First-principles data

At the ωB97M-V/SMD//B3LYP-D4 with no outer waters level, [Sb(C6H5O7)(OH)3]⁻(aq) (octahedral, singlet, ligand bound by 1 alcohol O and 2 carboxyl O, protonated at carboxyl O; ligand, in any protonation state: citrate) shows a Wiberg bond order from Sb to the ligand's alcohol O of 0.56, a lowest Wiberg bond order from Sb to the ligand's carboxyl O of 0.39, a highest Wiberg bond order from Sb to the ligand's carboxyl O of 0.43, a lowest Wiberg bond order from Sb to hydroxide of 0.63 and a highest Wiberg bond order from Sb to hydroxide of 0.64.